sinoite (disilicon dinitride oxide), K-for-Si substitution (KSi)
functional: r2SCAN
remark: the spin is unsure
local moment on the K atom (charge -1, in its PAW sphere): 0.00 μB
local moment on the K atom (charge -2, in its PAW sphere): 0.00 μB